First-principles data

Boltzmann equation in r²SCAN, with W's mass set to 28 run on orthorhombic Mg3N4W (Pmn2_1, #31), temperature: 300, mass of: W, mass: 28.0 finished: κl,avg (300 K, BTE, r2SCAN, mass of one element modified) = 44.31 W/mK, maximum directional κL at 300 K from the r2SCAN phonon Boltzmann transport equation with one element's mass modified = 47.82 W/mK, r2SCAN BTE phonon thermal conductivity κph in the direction of poorest heat conduction at 300 K, with one element assigned a different mass = 40.16 W/mK, κ_lat anisotropy ratio (max/min) at 300 K from the r2SCAN phonon BTE with mass substitution on a single element = 1.19, direction-averaged κL at 300 K without isotope scattering (r2SCAN phonon BTE, modified atomic mass for one element) = 46.86 W/mK, average phonon linewidth-to-frequency ratio at 300 K from the r2SCAN Boltzmann transport equation with the mass of one element modified = 0.62 %
Boltzmann equation in r²SCAN, with Be's mass set to 65.4 run on tetragonal BeS4Zn3 (I-42m, #121), temperature: 300, mass of: Be, mass: 65.4 finished: κl,avg (300 K, BTE, r2SCAN, mass of one element modified) = 27.47 W/mK, maximum directional κL at 300 K from the r2SCAN phonon Boltzmann transport equation with one element's mass modified = 28.08 W/mK, r2SCAN BTE phonon thermal conductivity κph in the direction of poorest heat conduction at 300 K, with one element assigned a different mass = 27.17 W/mK, κ_lat anisotropy ratio (max/min) at 300 K from the r2SCAN phonon BTE with mass substitution on a single element = 1.03, direction-averaged κL at 300 K without isotope scattering (r2SCAN phonon BTE, modified atomic mass for one element) = 29.08 W/mK, average phonon linewidth-to-frequency ratio at 300 K from the r2SCAN Boltzmann transport equation with the mass of one element modified = 1.59 %
Boltzmann equation in r²SCAN, with Ag's mass set to 63.5 run on monoclinic Ag2SSe3SiZn (Cm, #8), temperature: 300, mass of: Ag, mass: 63.5 finished: κl,avg (300 K, BTE, r2SCAN, mass of one element modified) = 0.81 W/mK, maximum directional κL at 300 K from the r2SCAN phonon Boltzmann transport equation with one element's mass modified = 0.90 W/mK, r2SCAN BTE phonon thermal conductivity κph in the direction of poorest heat conduction at 300 K, with one element assigned a different mass = 0.68 W/mK, κ_lat anisotropy ratio (max/min) at 300 K from the r2SCAN phonon BTE with mass substitution on a single element = 1.32, direction-averaged κL at 300 K without isotope scattering (r2SCAN phonon BTE, modified atomic mass for one element) = 0.82 W/mK, average phonon linewidth-to-frequency ratio at 300 K from the r2SCAN Boltzmann transport equation with the mass of one element modified = 7.48 %
Boltzmann equation in r²SCAN+rVV10, with Zn's mass set to 112.4 run on chalcopyrite P2SnZn, temperature: 300, mass of: Zn, mass: 112.4 finished: κl,avg (300 K, BTE, r2SCAN, mass of one element modified) = 31.34 W/mK, maximum directional κL at 300 K from the r2SCAN phonon Boltzmann transport equation with one element's mass modified = 32.44 W/mK, r2SCAN BTE phonon thermal conductivity κph in the direction of poorest heat conduction at 300 K, with one element assigned a different mass = 30.79 W/mK, κ_lat anisotropy ratio (max/min) at 300 K from the r2SCAN phonon BTE with mass substitution on a single element = 1.05, direction-averaged κL at 300 K without isotope scattering (r2SCAN phonon BTE, modified atomic mass for one element) = 34.96 W/mK, average phonon linewidth-to-frequency ratio at 300 K from the r2SCAN Boltzmann transport equation with the mass of one element modified = 0.34 %
Boltzmann equation in r²SCAN, with Al's mass set to 69.7 run on trigonal AlO3Si (P-31m, #162), temperature: 300, mass of: Al, mass: 69.7 finished: κl,avg (300 K, BTE, r2SCAN, mass of one element modified) = 53.85 W/mK, maximum directional κL at 300 K from the r2SCAN phonon Boltzmann transport equation with one element's mass modified = 64.00 W/mK, r2SCAN BTE phonon thermal conductivity κph in the direction of poorest heat conduction at 300 K, with one element assigned a different mass = 33.57 W/mK, κ_lat anisotropy ratio (max/min) at 300 K from the r2SCAN phonon BTE with mass substitution on a single element = 1.91, direction-averaged κL at 300 K without isotope scattering (r2SCAN phonon BTE, modified atomic mass for one element) = 53.99 W/mK, average phonon linewidth-to-frequency ratio at 300 K from the r2SCAN Boltzmann transport equation with the mass of one element modified = 0.70 %
Boltzmann equation in r²SCAN+rVV10, with Cd's mass set to 65.4 run on Mg2HgCdSe4 (I-42m), temperature: 300, grain: 50, mass of: Cd, mass: 65.4 finished: κl,avg (300 K, BTE, r2SCAN, mass of one element modified) = 1.91 W/mK, maximum directional κL at 300 K from the r2SCAN phonon Boltzmann transport equation with one element's mass modified = 2.14 W/mK, r2SCAN BTE phonon thermal conductivity κph in the direction of poorest heat conduction at 300 K, with one element assigned a different mass = 1.45 W/mK, κ_lat anisotropy ratio (max/min) at 300 K from the r2SCAN phonon BTE with mass substitution on a single element = 1.48, direction-averaged κL at 300 K without isotope scattering (r2SCAN phonon BTE, modified atomic mass for one element) = 1.94 W/mK, average phonon linewidth-to-frequency ratio at 300 K from the r2SCAN Boltzmann transport equation with the mass of one element modified = 2.54 %
Boltzmann equation in r²SCAN, with In's mass set to 69.7 run on monoclinic In2P4Sr3 (C2/c, #15), temperature: 300, mass of: In, mass: 69.7 finished: κl,avg (300 K, BTE, r2SCAN, mass of one element modified) = 1.21 W/mK, maximum directional κL at 300 K from the r2SCAN phonon Boltzmann transport equation with one element's mass modified = 1.37 W/mK, r2SCAN BTE phonon thermal conductivity κph in the direction of poorest heat conduction at 300 K, with one element assigned a different mass = 1.07 W/mK, κ_lat anisotropy ratio (max/min) at 300 K from the r2SCAN phonon BTE with mass substitution on a single element = 1.29, direction-averaged κL at 300 K without isotope scattering (r2SCAN phonon BTE, modified atomic mass for one element) = 1.21 W/mK, average phonon linewidth-to-frequency ratio at 300 K from the r2SCAN Boltzmann transport equation with the mass of one element modified = 3.28 %
Boltzmann equation in r²SCAN+rVV10, with Sb's mass set to 31 run on Zn2Sn2SbP3 (C2), temperature: 300, mass of: Sb, mass: 31.0 finished: κl,avg (300 K, BTE, r2SCAN, mass of one element modified) = 27.77 W/mK, maximum directional κL at 300 K from the r2SCAN phonon Boltzmann transport equation with one element's mass modified = 29.27 W/mK, r2SCAN BTE phonon thermal conductivity κph in the direction of poorest heat conduction at 300 K, with one element assigned a different mass = 26.05 W/mK, κ_lat anisotropy ratio (max/min) at 300 K from the r2SCAN phonon BTE with mass substitution on a single element = 1.12, direction-averaged κL at 300 K without isotope scattering (r2SCAN phonon BTE, modified atomic mass for one element) = 31.05 W/mK, average phonon linewidth-to-frequency ratio at 300 K from the r2SCAN Boltzmann transport equation with the mass of one element modified = 0.41 %
Boltzmann equation in r²SCAN, with La's mass set to 87.6 run on monoclinic GaLa2N3 (C2/c, #15), temperature: 300, mass of: La, mass: 87.6 finished: κl,avg (300 K, BTE, r2SCAN, mass of one element modified) = 3.09 W/mK, maximum directional κL at 300 K from the r2SCAN phonon Boltzmann transport equation with one element's mass modified = 3.23 W/mK, r2SCAN BTE phonon thermal conductivity κph in the direction of poorest heat conduction at 300 K, with one element assigned a different mass = 3.01 W/mK, κ_lat anisotropy ratio (max/min) at 300 K from the r2SCAN phonon BTE with mass substitution on a single element = 1.07, direction-averaged κL at 300 K without isotope scattering (r2SCAN phonon BTE, modified atomic mass for one element) = 3.10 W/mK, average phonon linewidth-to-frequency ratio at 300 K from the r2SCAN Boltzmann transport equation with the mass of one element modified = 2.67 %
Boltzmann equation in r²SCAN, with Hf's mass set to 40 run on monoclinic Ca2Hf3O8 (C2/m, #12), temperature: 300, mass of: Hf, mass: 40.0 finished: κl,avg (300 K, BTE, r2SCAN, mass of one element modified) = 8.60 W/mK, maximum directional κL at 300 K from the r2SCAN phonon Boltzmann transport equation with one element's mass modified = 10.35 W/mK, r2SCAN BTE phonon thermal conductivity κph in the direction of poorest heat conduction at 300 K, with one element assigned a different mass = 6.46 W/mK, κ_lat anisotropy ratio (max/min) at 300 K from the r2SCAN phonon BTE with mass substitution on a single element = 1.60, direction-averaged κL at 300 K without isotope scattering (r2SCAN phonon BTE, modified atomic mass for one element) = 8.64 W/mK, average phonon linewidth-to-frequency ratio at 300 K from the r2SCAN Boltzmann transport equation with the mass of one element modified = 1.56 %
Boltzmann equation in r²SCAN, with Lu's mass set to 30.7 run on Lu3GaO6 (R-3), temperature: 300, mass of: Lu, mass: 30.7 finished: κl,avg (300 K, BTE, r2SCAN, mass of one element modified) = 10.88 W/mK, maximum directional κL at 300 K from the r2SCAN phonon Boltzmann transport equation with one element's mass modified = 11.10 W/mK, r2SCAN BTE phonon thermal conductivity κph in the direction of poorest heat conduction at 300 K, with one element assigned a different mass = 10.44 W/mK, κ_lat anisotropy ratio (max/min) at 300 K from the r2SCAN phonon BTE with mass substitution on a single element = 1.06, direction-averaged κL at 300 K without isotope scattering (r2SCAN phonon BTE, modified atomic mass for one element) = 10.91 W/mK, average phonon linewidth-to-frequency ratio at 300 K from the r2SCAN Boltzmann transport equation with the mass of one element modified = 1.39 %
Boltzmann equation in r²SCAN, with Cs's mass set to 300 run on CsMg4P3 (P4/mmm), temperature: 300, mass of: Cs, mass: 300.0 finished: κl,avg (300 K, BTE, r2SCAN, mass of one element modified) = 3.62 W/mK, direction-averaged κL at 300 K without isotope scattering (r2SCAN phonon BTE, modified atomic mass for one element) = 3.70 W/mK, average phonon linewidth-to-frequency ratio at 300 K from the r2SCAN Boltzmann transport equation with the mass of one element modified = 1.69 %, coherence fraction κC/(κP + κC) at 300 K from r2SCAN BTE calculations with one element's mass modified = 3.05 %, r2SCAN BTE 4ph share of heat-carrying phonon scattering at T = 300 K with mass substitution on one element = 17.6 %, κ-weighted median phonon MFP at 300 K with mass substitution on one element (Boltzmann transport, r2SCAN meta-GGA) = 13.1 nm